Calculated properties

With rev-vdW-DF2//r²SCAN+rVV10, we obtain for the removal of one surface atom as MoCl4(g) on Mo(110) slab, initially bare, with Cl surface coverage of 4.8 atoms per square nanometre (lateral cell area of 0.84 nm²) (remark: not checked against measurements; an upper bound) a removal energy (at the easiest site found, with any ligands taken from the surface) of 9.61 eV.
With scalar-relativistic r²SCAN, we obtain for the C–Mo pair (neutral atoms, isolated) (most stable electronic state found within the spin-unrestricted approach) a net number of unpaired spins (0.125 Å apart) of 0.00, a net number of unpaired spins (0.15 Å apart) of 0.00, a net number of unpaired spins (0.2 Å apart) of 0.00, a net number of unpaired spins (0.25 Å apart) of 0.00, a net number of unpaired spins (0.3 Å apart) of 0.00 and a net number of unpaired spins (0.35 Å apart) of 0.00.
With scalar-relativistic Hartree-Fock, we obtain for the Ti–Ba pair (neutral atoms, isolated) (lowest-lying state found, measured from the free-atom dissociation limit) (remark: not checked against measurements) an interaction energy (2.2 Å apart) of 3.750 eV, an interaction energy (2.4 Å apart) of 2.380 eV and an interaction energy (2.6 Å apart) of 1.515 eV.
Calculations on CCCC adsorbed on Si-terminated tetragonal WSi2(112) with r²SCAN+rVV10//rev-vdW-DF2 (remark: the same calculation in rev-vdW-DF2 missed its lab check) yield a formation energy (against CH4(g) and H2(g)) of 7.91 eV.
With r²SCAN+rVV10, we obtain for a shorted capacitor of wurtzite Al0.67Sc0.33N (0001) between B-ended ZrB2(0001) electrodes (8 cation planes thick, ordered alloy with zigzag chains of the rarer cation, AlB2-type ZrB2 strained to fit the film, abrupt single-domain model, at the interface that the polarization points toward) (remark: not checked against measurements) an areal density of contacts from the film's Al to the electrode's B of 7.2 per nm², a shortest length of contacts from the film's Al to the electrode's B of 2.28 Å, a mean length of contacts from the film's Al to the electrode's B of 2.28 Å, an areal density of contacts from the film's Sc to the electrode's B of 10.9 per nm², a shortest length of contacts from the film's Sc to the electrode's B of 2.45 Å and a mean length of contacts from the film's Sc to the electrode's B of 2.83 Å.
With r²SCAN, we obtain for wurtzite ZnO doped with 58.3% Mg on the cation sites (unstressed, one Mg₂₈Zn₂₀O₄₈ SQS, +P to −P along the lowest unconstrained path located, 48 f.u. switched) (remark: not checked against measurements; its saddle is one of uniform reversal) a switching barrier of 29.2 meV per formula unit.
Calculations on a H–Cu defect pair (Hᵢ–Cu_Ga) in zinc-blende GaAs (most favourable atomic arrangement for each defect charge) with r²SCAN yield a relaxation volume (charge 0) of 5.1 Å³, a slope of the formation energy with tensile biaxial strain in the (001) plane (charge 0, minimum over orientations) of -56 meV/%, a slope of the formation energy with tensile biaxial strain in the (001) plane (charge 0, maximum over orientations) of -12 meV/%, a slope of the formation energy with tensile strain under uniaxial stress along [110] (charge 0, minimum over orientations) of -38 meV/% and a slope of the formation energy with tensile strain under uniaxial stress along [110] (charge 0, maximum over orientations) of 18 meV/%.
Calculations on a surface Al atom (bonded to 3 O and H; 0.4 Å above the adsorbate-free surface's top heavy atom) beside intact adsorbed SiHCl3 on clean α-Al₂O₃(0001) (at a coverage of 0.73/nm²) with r²SCAN ΔSCF on r²SCAN+rVV10 geometries (remark: its lab check passed, but had no case like this; its calibration, in a metal, may not carry over; at best metastable, as a reacted form is lower; a bond of the surface opens) yield a core-level Al 2p3/2 binding energy (from the vacuum level of the adsorbate-free surface, calibrated to one measured line) of 79.02 eV.
With r²SCAN+rVV10 + harmonic transition-state theory on rescaled r²SCAN geometries and vibrations, we obtain for O interstitial migration in TiSi [Pnma, no. 62] (fastest direction: [010]) (remark: not checked against measurements; most of the impurity would be trapped at vacancies, so a measured diffusivity would be lower) a log10 of the diffusivity in m²/s (100 °C) of -15.8, a log10 of the diffusivity in m²/s (400 °C) of -11.7, a log10 of the diffusivity in m²/s (800 °C) of -9.9, an activation energy of diffusion (Arrhenius slope at 400 °C) of 0.67 eV and a log10 of the diffusion prefactor D0 in m²/s (400 °C) of -6.7.
Calculations on Mg/Si co-substituted wurtzite AlN with cation-site fractions of 8.33% Mg and 8.33% Si (cell and ions relaxed to zero stress, single Al₄₀Mg₄Si₄N₄₈ SQS cell) with r²SCAN (remark: the same calculation in r2SCAN+rVV10 missed its lab check) yield an electromechanical coupling kt² of 6.5 %.
With transition-state theory on r²SCAN+rVV10, we obtain for the reaction CF3C2H4SH → C3H4F3S* + H* (by S-H scission, on the surface's metal atoms) on clean TiN(100) (supercell area 1.16 nm², p_gas = 10 Pa) (remark: this method missed its lab check on sticking probabilities; a structure isn't fully relaxed) a Arrhenius activation energy of the reaction from the adsorbed state (250 °C) of 0.44 eV, a log10 of the prefactor of the reaction from the adsorbed state in s⁻¹ (250 °C) of 13.2, a log10 of the rate constant of the reaction from the adsorbed state in s⁻¹ (250 °C) of 8.9, a log10 of the reverse rate constant in s⁻¹ (250 °C) of 4.4 and a log10 of the reaction probability per collision (250 °C) of -0.4.
With HSE06 on r²SCAN geometries, we obtain for an In atom (bonded to 5 O at 2.06 to 2.29 Å) in amorphous In-Ga-Zn-O (In:Ga:Zn = 2:1:1) (melt-quench model no. 5, without defects) (remark: such values missed their lab check, which had only other elements; a learned potential made the glass) a quadrupole coupling C_Q of ¹¹⁵In of -214 MHz.
With HSE06 (partly with r²SCAN force constants) + T-matrix and Boltzmann transport, we obtain for a Ge substitutional on As (GeAs) in zinc-blende InAs [F4̄3m, no. 216] (-1 charge state, 1 × 10²⁰ defects per cm³, excluding phonon scattering by free carriers) (remark: the same calculation in r2SCAN missed its lab check on dopants that give free carriers; the defect's scattering is probably a little low; the change in the bonds probably reaches beyond the atoms calculated) a lattice thermal conductivity at 300 K (free paths limited by boundaries to 20 nm) of 3.30 W/(m K), a lattice thermal conductivity at 300 K (free paths limited by boundaries to 100 nm) of 7.47 W/(m K) and a lattice thermal conductivity at 300 K (free paths limited by boundaries to 1000 nm) of 16.0 W/(m K).
Calculations on the gas-phase dissociative electron attachment e⁻ + MoCl4(NEt2) → MoCl3(NEt2)⁻ + Cl with PBE0-D3(BJ)//ωB97X-D3(BJ) (remark: not checked against measurements) yield a thermochemical threshold energy at 0 K of 0.33 eV.
With LDA, we obtain for polar orthorhombic (Pca21) Hf₀.₅Zr₀.₅O₂ with Sb on 12.5% of the cation sites and compensating vacancies on 3.12% of the O sites (all stresses relaxed to zero, one SQS model Hf₁₄Zr₁₄Sb₄O₆₂, homogeneous (not domain-wall) switching with polar and spacer layers swapped) (remark: the same calculation in r2SCAN+rVV10 missed its lab check; real films switch at far lower fields) an intrinsic coercive field from the path's steepest slope (forward) of 12.8 MV/cm and an intrinsic coercive field from the path's steepest slope (backward) of 3.8 MV/cm.
With RPA+rSE@PBEsol//r²SCAN+rVV10, we obtain for SiCl₄ adsorbate on α-quartz SiO₂(0001) with 9.7 F atoms nm⁻² (adsorbed as the whole molecule, 0.70 per square nanometre) (remark: not checked against measurements) an adsorption energy (negative if bound) of -0.26 eV.